## Hf₂NbTe₃SSe₂ (Cm)
optPBE-vdW results
DOS within ~0.2 eV of E_F: 0.469 states/eV per atom

## W4Mo3 (R-3m), -2.4% biaxial strain in the (0001) plane
HSE06 hybrid DFT results
DOS within ~0.2 eV of E_F: 0.340 states/eV per atom
strain energy E_s: 31.22 meV atom⁻¹
half-trace of the in-plane stress tensor (compression negative): -13.32 GPa